Calculated properties

* AsGa, Fe_i defect, charge +1, spin 3/2, about C3v symmetry, nucleus: As with 4 Ga at 2.39 to 2.46 Å, 5.01 Å from the atom with the most spin: r²SCAN on HSE06 geometries eQV_zz/h at the ⁷⁵As nucleus 36.9 MHz, site spin magnetisation (Voronoi-cell integration) 0.008 electrons